Calculated properties

Hg2Zn2S2TeSe (space group Cm, #8)
functional: CAM-B3LYP
remark: doubtful: it includes the strain energy of another functional's geometry
energy of mixing from HgZnSSe and HgZnSTe in the Cm structure: 7.191 meV/atom